{"formula": "Ag₂CuAl₂ (112̄0) surface", "sg": "R3m", "case": "7.1 Å thin film", "xc": "HSE", "density of electronic states g(E) within roughly 0.2 eV on either side of the Fermi level [states/eV per atom]": 0.286}
{"formula": "SnTeS₄", "case": "point defect Ta_Sn in a sheet, 1/12 substitution", "xc": "r2SCAN+rVV10", "ionization energy [eV]": 5.64}
{"formula": "SrRu₂BGe₂", "sg": "P4/mmm", "case": "neutral point defect Cᵢ, 24-atom cell, μi = μi(pure element)", "xc": "HSE", "remark": "doubtful: it includes the strain energy of another functional's geometry", "E_f [eV]": 1.83}
{"formula": "ZrMoO₄", "sg": "Cmmm", "xc": "HISS", "largest on-site spin moment [Bohr magnetons]": 1.329}
{"formula": "YCu4Al2", "sg": "I4/mmm", "case": "(101) surface, 11.9 Å film", "xc": "vdW-DF3-opt2", "remark": "doubtful: it includes the strain energy of another functional's geometry", "γ_surf [J/m²]": 1.62}
{"formula": "Ir₂Ni", "sg": "Pnma", "xc": "HSE", "density of electronic states g(E) within roughly 0.4 eV on either side of the Fermi level [states/eV per atom]": 0.900}
{"formula": "GaTe", "sg": "R3̄m", "case": "ultrathin sheet, 1 monolayer", "xc": "HSE06+D3", "cleaving energy [J/m²]": 0.18}
{"formula": "Lu₃Sb₃TeO₁₂", "sg": "P1", "xc": "r2SCAN+rVV10", "remark": "doubtful: it includes the strain energy of another functional's geometry", "mixing energy relative to Sb₆TeO₁₂ and Lu₆TeO₁₂ in the R3̄ structure [meV/atom]": 38.46}
{"formula": "Mo2Al", "sg": "P-3m1", "xc": "GGA-PBEsol", "volume per atom [Å3/atom]": 15.1}
{"formula": "tetragonal scheelite BiVO₄", "case": "point defect Re_V, 1/4 substitution", "xc": "HSE", "remark": "doubtful: it includes the strain energy of another functional's geometry", "substitution energy E_sub [eV]": 4.79}
{"formula": "YbCeSe₃ (100) surface", "sg": "Cmcm", "case": "6.0 Å thin film", "xc": "r²SCAN", "remark": "4f levels left out", "calculated Eg (direct) [eV]": 0.327}
{"formula": "Cs₂I₃BrF₂", "sg": "I4mm", "xc": "HISS", "remark": "doubtful: it includes the strain energy of another functional's geometry", "mixing energy relative to CsI₂F and CsBr₂F in the P4/mmm structure [meV/atom]": -26.42}